Computed values

formula; symmetry; case; method; remark; result
SnSi3O8; C2; neutral O vacancy (site 4 of 4), 24-atom cell, from the pure elements; r²SCAN; doubtful: it includes the strain energy of another functional's geometry; E_f 3.9 eV
Zr2TaC2N; I4/mmm; -; GGA-PBEsol; -; density of states within about 0.4 eV of the Fermi energy 0.288 states/eV per atom
SnSi4C5; R3m; In substituting for Si (site 3 of 4), 1 in 16; r2SCAN+rVV10; doubtful: it includes the strain energy of another functional's geometry; substitution energy E_sub 3.6 eV
ZrNb3C2N2; P3m1; neutral vacant N site (VN) (next to 6 Nb), 32-atom cell; AM05; -; density of states within about 0.4 eV of the Fermi energy 0.378 states/eV per atom